DFT results

CaPt3B (P-6m2) by DFT (r2SCAN) => 3d-projected local density of states at the Fermi level per eV per calcium atom 0.10, 5d-projected local density of states at the Fermi level per eV per platinum atom 0.078, 2p-projected local density of states at the Fermi level per eV per boron atom 0.078
La3Zn2In (P4/mmm) by DFT (r2SCAN) => 5d-projected local density of states at the Fermi level per eV per lanthanum atom 1.15, 4f-projected local density of states at the Fermi level per eV per lanthanum atom 0.13, 3d-projected local density of states at the Fermi level per eV per zinc atom 0.016, 5s-projected local density of states at the Fermi level per eV per indium atom 0.045, 5p-projected local density of states at the Fermi level per eV per indium atom 0.57
SnCo₅Sc₂B₂ (#127) by DFT (r2SCAN) => 3d-projected local density of states at the Fermi level per eV per scandium atom 0.20, 3d-projected local density of states at the Fermi level per eV per cobalt atom 0.33, 5s-projected local density of states at the Fermi level per eV per tin atom 0.016, 5p-projected local density of states at the Fermi level per eV per tin atom 0.12, 2p-projected local density of states at the Fermi level per eV per boron atom 0.088
Au₂RhSc (#123) by DFT (r2SCAN) => 3d-projected local density of states at the Fermi level per eV per scandium atom 0.088, 4d-projected local density of states at the Fermi level per eV per rhodium atom 0.052, 5d-projected local density of states at the Fermi level per eV per gold atom 0.068
Ca6ZnIn5 (Cmmm) by DFT (r2SCAN) => 3d-projected local density of states at the Fermi level per eV per calcium atom 0.34, 3d-projected local density of states at the Fermi level per eV per zinc atom 0.005, 5s-projected local density of states at the Fermi level per eV per indium atom 0.038, 5p-projected local density of states at the Fermi level per eV per indium atom 0.49
SnPt₆Nb (#123) by DFT (r2SCAN) => 4d-projected local density of states at the Fermi level per eV per niobium atom 1.65, 5d-projected local density of states at the Fermi level per eV per platinum atom 0.38, 5s-projected local density of states at the Fermi level per eV per tin atom 0.032, 5p-projected local density of states at the Fermi level per eV per tin atom 0.63
AlGa₂ (#123) by DFT (r2SCAN) => 4s-projected local density of states at the Fermi level per eV per gallium atom 0.10, 4p-projected local density of states at the Fermi level per eV per gallium atom 0.35, 3p-projected local density of states at the Fermi level per eV per aluminum atom 0.15
RhKP (#129) by r²SCAN+rVV10 => 4d-projected local density of states at the Fermi level per eV per rhodium atom 0.46, 3p-projected local density of states at the Fermi level per eV per phosphorus atom 0.43